DFT results

compound  symmetry  theory  remark  result  measured
Y3CBi  Cmcm, No. 63  DFT-r2SCAN  -  inverse volume compressibility 69.5 GPa  -
Bi2MnFeO6  P1  r2SCAN+U  -  distance to the convex hull 29 meV/atom; density 8.24 g cm⁻³; formation enthalpy with spin-orbit coupling -1.502 eV atom⁻¹  -
PbB12H12  P31c  r2SCAN shifted to the HSE06 gap + spin-orbit coupling  -  direct absorption onset at α = 1 μm⁻¹ 4.21 eV; calculated optical absorption onset relative to E_g 0.19 eV; direct absorption onset at α = 10 μm⁻¹ 4.30 eV; α_direct at λ = 589 nm 0.00 per μm; limiting efficiency of a 0.5-micrometre-thick solar cell based on the direct absorption spectrum 0.0 %  -
ThPb  I41/amd  DFT-r2SCAN  -  density 11.8 g cm⁻³  density 12.51 g/cm³ (tetragonal, related to α-ThSi2, X-ray density, X-ray powder diffraction)
AgSn4(PO4)6  P-1  r2SCAN shifted to the HSE06 gap  -  calculated optical absorption onset relative to E_g 0.13 eV; direct absorption onset at α = 10 μm⁻¹ 1.40 eV; α_direct at λ = 589 nm 6.3 per μm; limiting efficiency of a 0.5-micrometre-thick solar cell based on the direct absorption spectrum 28.0 %  -
SrInGe  P63/mmc, No. 194  DFT-r2SCAN  -  imaginary dielectric function ε_2 (interband only) at 3 eV 16; imaginary dielectric function ε_2 (interband only) at 5 eV 5.6  -
InSeI  P3m1, No. 156  DFT-HSE06  -  calculated direct band gap 2.42 eV; calculated electronic band gap E_g with SOC included 1.94 eV; calculated E_g^dir (with SOC) 2.21 eV  -
VPdAu  I4mm  DFT-r2SCAN  -  volume-normalized absorption cross section of a small nanosphere in water (400–700 nm) 12 μm²/μm³; volume-normalized absorption cross section of a small nanosphere in water (700–1350 nm) 4.3 μm²/μm³  -
CrTcF6  C2/m  r2SCAN+U  -  m_e*[010] 0.72 mₑ; m_e* along c 0.83 mₑ  -
RhGa4Al  I4/mcm, No. 140  DFT-r2SCAN  metallic, and in good metals electrons carry most of the heat  electronic heat conductivity λ_e at 300 K by the Wiedemann–Franz–Lorenz law 13 W/mK; bulk-to-shear modulus ratio 3.20; longitudinal elastic wave velocity (v_l) 4.59 km s⁻¹; transverse sound velocity 2.15 km s⁻¹; mean sound velocity v_m 2.42 km s⁻¹; Debye temperature θ_D 284 K; minimum lattice thermal conductivity 0.77 W/mK  -
Cu2FeSiSe4  I-42m, No. 121  DFT-r2SCAN  -  shortest Si–Se bond length 2.31 Å; shortest Cu–Se bond length 2.40 Å; shortest Fe–Se bond length 2.46 Å  -
Li5Rh3O8  P-1, No. 2  DFT-r2SCAN  -  formation enthalpy -1.56 eV atom⁻¹  -
Sc4IrGa3  P4/mmm  DFT-r2SCAN  -  DOS at E_F with SOC 0.44 per eV per atom  -
BaCo4Sb2O12  I4/m  r2SCAN+U  -  formation enthalpy -1.67 eV atom⁻¹  -
CuNb2O6  Pbcn  DFT-r2SCAN  -  E(VB) − E(VB−1) in the spin channel of the valence-band maximum 0.00 eV  -
Ca6Pb2NH  Fm-3m, No. 225  DFT-r2SCAN  -  formation enthalpy -0.89 eV atom⁻¹  -
BaCaFe4O8  P-31m  r2SCAN+U  -  E(VB) − E(VB−1) in the spin channel of the valence-band maximum 0.00 eV  -
Y2Co  Pnma, No. 62  DFT-r2SCAN  -  shortest Y–Co bond length 2.62 Å  -
Sc2Al  P63/mmc  DFT-r2SCAN  -  mean atomic volume 21.3 A^3/atom  -
SmZnTl  P63/mmc  DFT-r2SCAN  -  imaginary dielectric function ε_2 (interband only) at 3 eV 14; imaginary dielectric function ε_2 (interband only) at 5 eV 8.4  -
Ca2MgRh2Sn3  Cm, No. 8  DFT-r2SCAN  -  elastic stiffness C44 58.5 GPa; elastic stiffness C55 35.6 GPa; elastic stiffness C66 30.3 GPa; elastic stiffness C15 1.8 GPa; elastic stiffness C25 2.3 GPa; elastic stiffness C35 0.8 GPa  -
Ni(HSeO3)2·4H2O  C2/c  r2SCAN+U+rVV10  -  E(VB) − E(VB−1) in the spin channel of the valence-band maximum 0.06 eV  -
MnPdCuAu  I-4m2, No. 119  DFT-r2SCAN  metallic, and in good metals electrons carry most of the heat  bulk-to-shear modulus ratio 2.70; longitudinal elastic wave velocity (v_l) 4.34 km s⁻¹; transverse sound velocity 2.16 km s⁻¹; mean sound velocity v_m 2.43 km s⁻¹; Debye temperature θ_D 296 K; minimum lattice thermal conductivity 0.81 W/mK  -
C2H4LiN5O6  C2/c  r2SCAN+rVV10  -  C 2p electron count per atom (filled states) 2.1; normalized first moment of the occupied C 2p projected density of states about the VBM -4.79 eV; O 2p electron count per atom (filled states) 4.6; normalized first moment of the occupied O 2p projected density of states about the VBM -2.68 eV; N 2p electron count per atom (filled states) 2.9; normalized first moment of the occupied N 2p projected density of states about the VBM -4.43 eV  -